DFT results

Within DFT (LDA), ScTiRu (space group Pmmm) (remark: doubtful: it includes the strain energy of another functional's geometry) is found to have a formation enthalpy of -0.36 eV/atom. Within hybrid DFT (HSE06), CdAl4As2P2S (space group Pm) (-0.75% biaxial strain in the (001) plane) is found to have a computed band gap Eg of 2.10 eV.